DFT results

amorphous In-Ga-Zn oxide (In:Ga:Zn = 10:1:1), O atom (bonded to 3 In; 1.68 Å from the defect) at an O vacancy holding two H (charge +2; as one H on metal and a hydroxyl; the missing O was bonded to 2 In, 1 Ga and 1 Zn; nearest metals In at 2.1 Å, Zn at 2.2 Å, In at 2.2 Å, Ga at 2.4 Å and Ga at 3.7 Å) by r2SCAN meta-GGA (remark: not checked against measurements; a learned potential made the glass; without the cell's charged background, about 0.2 eV higher per unit of positive charge; with the core hole its sign may differ) → O 1s binding energy shift without final-state effects, relative to the O average in the defect-free film -0.14 eV, defect-induced initial-state shift in the O 1s binding energy of the same atom 0.17 eV
single sodium adatom on suspended monolayer WSe2 (1H polytype) without defects, in its adsorbed configuration by r2SCAN+rVV10 (remark: this method missed its lab check) → d⊥ from the sheet mid-plane 3.75 Å